CaMg2NiGe3 [C2/m] was studied in r²SCAN, where its magnetization M equals 0.0 μB per atom. AlSb(BO3)2 [R-3] was studied in r²SCAN, where its magnetization M equals 0.0 μB per atom. Ce2BiN [P4/nmm] was studied in r²SCAN (remark: the magnetic order is undecided), where its magnetization M equals 0.5 μB per atom. Within r²SCAN, BaTe3 [P-421m] is found to have a magnetization M of 0.0 μB per atom. GeLuRu [Pnma, #62] was studied in r²SCAN, where its magnetization M equals 0.0 μB per atom. AlLiS₂ [Pna2₁, #33] was studied in r²SCAN, where its magnetization M equals 0.0 μB per atom. Within r2SCAN+rVV10, MgIn2Bi [P4/mmm] is found to have a magnetization M of 0.0 μB per atom. MgPd₈ [I4/mmm, #139] was studied in r²SCAN, where its magnetization M equals 0.0 μB per atom.